First-principles data

| Formula | Space group | Theory | Remark | Result | expt. |
|---|---|---|---|---|---|
| VAl3O6 | R32 | r²SCAN+U | - | largest atom-resolved magnetic moment 1.53 μB; spontaneous magnetization 0.00 T; energy change from FM to the most stable non-FM ordering -2 meV per magnetic atom | - |
| SrIrO4 | I41/a | DFT-r2SCAN | - | largest atom-resolved magnetic moment 0.31 μB; spontaneous magnetization 0.00 T; energy change from FM to the most stable non-FM ordering -13 meV per magnetic atom | - |
| Y7TiGeW7O32 | P1 | r²SCAN+U | the magnetic order is undecided | largest atom-resolved magnetic moment 0.42 μB; spontaneous magnetization 0.02 T | - |
| VMgO2 | I41/amd | r²SCAN+U | - | largest atom-resolved magnetic moment 2.19 μB; spontaneous magnetization 0.00 T; energy change from FM to the most stable non-FM ordering -227.5 meV per magnetic atom | - |
| Fe6RhPd3 | C2/m | DFT-r2SCAN | - | largest atom-resolved magnetic moment 3.23 μB; spontaneous magnetization 1.75 T; absolute DOS spin polarization at EF 48 %; energy change from FM to the most stable non-FM ordering 41 meV per magnetic atom | - |
| TiVW2 | Fm-3m | DFT-r2SCAN | - | largest atom-resolved magnetic moment 1.10 μB; spontaneous magnetization 0.00 T; absolute DOS spin polarization at EF 0.00 %; energy change from FM to the most stable non-FM ordering -13.9 meV per magnetic atom | - |
| NaRhRuO4 | Pnma | DFT-r2SCAN | - | largest atom-resolved magnetic moment 0.90 μB; spontaneous magnetization 0.00 T; energy change from FM to the most stable non-FM ordering -45 meV per magnetic atom | - |
| ordered Ba0.5Sr1.5FeTiO6 | P4/mmm | r²SCAN+U | the magnetic order is undecided | largest atom-resolved magnetic moment 3.51 μB; spontaneous magnetization 0.39 T; absolute DOS spin polarization at EF 71 %; energy change from FM to the most stable non-FM ordering 1 meV per magnetic atom | - |
| Al2Gd | Fd-3m | DFT-r2SCAN | - | largest atom-resolved magnetic moment 7.34 μB; spontaneous magnetization 1.44 T; absolute DOS spin polarization at EF 11 %; energy change from FM to the most stable non-FM ordering 21 meV per magnetic atom | saturation moment per atom = 2.32 μB (C15) |
| Pt2CoMg | I4/mmm | DFT-r2SCAN | - | largest atom-resolved magnetic moment 2.16 μB; spontaneous magnetization 0.47 T; absolute DOS spin polarization at EF 34 %; energy change from FM to the most stable non-FM ordering 8 meV per magnetic atom | - |
| NbHfO4 | I-4m2 | DFT-r2SCAN | the magnetic order is undecided | largest atom-resolved magnetic moment 0.41 μB; spontaneous magnetization 0.00 T | - |
| Tc7U4Ge6 | Im-3m | DFT-r2SCAN | - | largest atom-resolved magnetic moment 1.18 μB; spontaneous magnetization 0.11 T; absolute DOS spin polarization at EF 31 %; energy change from FM to the most stable non-FM ordering 18 meV per magnetic atom | - |